Calculated properties

wurtzite AlN with Zn on 8.33% of the cation sites and Sn on 8.33% of the cation sites, stress-free, one quasi-random Al40Zn4Sn4N48 cell / r²SCAN+rVV10 (remark: this method missed its lab check) / high-frequency relative permittivity ε$_∞$ perpendicular to c: 4.56 / ion-clamped dielectric constant parallel to c: 4.83
wurtzite AlN with Zr on 6.25% of the cation sites and compensating vacancies on 2.08% of the cation sites, (0001) film at +3% biaxial strain, one quasi-random Al44Zr3N48 cell / r²SCAN+rVV10 (remark: this method missed its lab check) / high-frequency relative permittivity ε$_∞$ perpendicular to c: 4.53 / ion-clamped dielectric constant parallel to c: 4.72
wurtzite AlN co-doped with In (4.17% of cation sites) and La (4.17% of cation sites), zero stress, one Al$_{44}$In$_2$La$_2$N$_{48}$ special quasirandom structure (SQS) / HSE06 (remark: the same calculation in r2SCAN+rVV10 missed its lab check) / high-frequency relative permittivity ε$_∞$ perpendicular to c: 4.42 / ion-clamped dielectric constant parallel to c: 4.57
GaN in the B4 (wurtzite) structure, relaxed lattice, no epitaxial constraint / r2SCAN (remark: the same calculation in r2SCAN+rVV10 missed its lab check) / high-frequency relative permittivity ε$_∞$ perpendicular to c: 5.37 / ion-clamped dielectric constant parallel to c: 5.54